[rev-vdW-DF2//r²SCAN+rVV10] β-Si3N4(0001) with 6.0 OH and 6.0 NH per nm², etch step (*N)2(*NH)SiF + HF(g) + NH3(g) → (*N)(*NH)SiF2 + *NH + NH3(g) (HF breaking the Si-N back bond (to *N), with NH3 as the proton's relay), 1.50 nm² cell (remark: not checked against measurements; a proton is already shared or passed in the adsorbed state; the surface is metastable, as it has a lower form): total binding energy of the two coadsorbed reactants relative to the free molecules and surface (negative if bound) = -1.43 eV
[DD-r²SCAN] c-elemental silicon, Al(Si)-S(Si), net magnetization 0 μB (q = +1), 1 μB (q = 0) (remark: such values missed their lab check): vertical PL energy, conduction band electron captured by the defect at q = +1 = 0.25 eV, optical ionization energy (vertical) for electron detrapping from charge 0 = 0.62 eV, Eem for hole capture at q = 0 (vertical, if radiative) = 0.52 eV, vertical optical transition energy for hole ionization at q = +1 = 0.89 eV
[DFT (PBEsol)] strontium difluoride (#225), C1 fluorite lattice, fully relaxed shear along [110] on the (001) plane (remark: not checked against measurements; in r2SCAN an instability sets in before the peak): engineering shear strain γm corresponding to the stress maximum = 26.5 %
[DFT (PBEsol)] wolfram (#229), antimony atoms randomly occupying tungsten lattice sites, concentration of 3.0 per 100 host sites: g(EF), electronic density of states per atom at the Fermi level = 0.44 states/(eV atom)